Al(N(CH$_{3}$)$_{2}$)(Cp)(ads) → Al(Cp)(ads) + N(CH$_{3}$)$_{2}$(ads) on Ni$_{2}$Al$_{3}$(10$\bar{1}$1) (Al termination) by RPBE//rev-vdW-DF2 (remark: this method puts whole depositions too far uphill) -> reaction energy (each species adsorbed separately) -0.71 eV